Computed values

| compound | system | theory | remark | transition-state energy relative to the separated reactants [eV] |
|---|---|---|---|---|
| amorphous HfO₂ surface with an OH density of 6.7 nm⁻² | reaction Si(nPr)Cl3 → Si(nPr)Cl2* + Cl* (Si(nPr)Cl3 = trichloro(propyl)silane), 1.19 nm² supercell | HSE06-D3(BJ)//r2SCAN+rVV10 | r2SCAN+rVV10 missed its lab check on barriers; a lower path may exist; one patch of a glass that a learned potential made; other bonds change too | -0.64 |